formula  symmetry  theory  remark  result
N5ScTi4  No. 71  r2SCAN  -  adhesion work on the Cu(111) surface (r2SCAN meta-GGA) 1.38 J/m2
Ga2Te5(100) [I4/m] deposited on AgGaSe2(101) [I-42d]  -  r2SCAN+rVV10  -  work of separation 0.414 J/m2; shortest interatomic distance across the interface 2.74 Å; interfacial dipole -0.170 eV
vertical ZrSe3/Bi2Te2S heterostructure of monolayers  -  r2SCAN+rVV10 with HSE06 band edges  this method failed a lab check: barrier for holes  valence band step from the top layer to the bottom layer 0.135 eV
MoSe2(0001) [P63/mmc] deposited on MgAl2C2(0001) [P-3m1]  -  r2SCAN+rVV10  -  work of separation 0.726 J/m2; shortest interatomic distance across the interface 2.68 Å; interfacial dipole 0.445 eV